Calculated properties

With HSE06@PBE, we obtain for Cd3Se2Te in Cmc2_1 (+2% (010) biaxial strain, out-of-plane dimension fixed) a calculated minimum direct band gap of 0.967 eV.
Calculations on ordered Cd0.75Hg0.25Se in Cm with HSE06 yield a calculated minimum direct band gap of 0.808 eV.
With r2SCAN, we obtain for In2GaAlSb4 in Pmm2 (-3% [010] uniaxial strain) a calculated minimum direct band gap of 0.335 eV.
Calculations on cubic perovskite strontium titanium trioxide (+2% [001] uniaxial strain) with HSE06 yield a calculated minimum direct band gap of 3.600 eV. In experiments on unstrained SrTiO3 (cubic perovskite, Pm-3m), the smallest direct gap is 3.75 eV (Γ-Γ).
Calculations on a freestanding sheet of ordered WSe1.5S0.5 (uniaxially strained by +3% along a shortest lattice vector, transverse dimensions unchanged) with HSE06@PBE yield a calculated minimum direct band gap of 1.878 eV.
Calculations on MgCd3S2Se2 in P3m1 with HSE06@PBE yield a calculated minimum direct band gap of 1.905 eV.
Calculations on ScCu2GaO4 in P-3m1 (ε = +1.6% along [0001], all other strain components zero) with GW (G0W0 from PBE) yield a calculated minimum direct band gap of 2.700 eV.
Calculations on Al4TeSe2S in P3m1 (ε = +1.6% along [1-100], all other strain components zero) with HSE06@PBE yield a calculated minimum direct band gap of 1.878 eV.
Calculations on CdTeMoO6 in P-42_1m with rev-vdW-DF2 yield a calculated minimum direct band gap of 3.161 eV. Experimentally, it has a band gap of 3.59 eV (tetragonal).
Calculations on ScGe2SbTe5 in P3m1 (+0.5% [11-20] uniaxial strain) with LDA (VWN) yield a calculated minimum direct band gap of 0.431 eV.
Calculations on LuGaO3 in P63/mmc (+1% biaxial strain in the (0001) plane, other dimensions held) with HSE06@PBE yield a calculated minimum direct band gap of 4.575 eV.
With HSE06, we obtain for WMoSe3Te in P3m1 (-0.8% [0001] uniaxial strain) a calculated minimum direct band gap of 1.860 eV.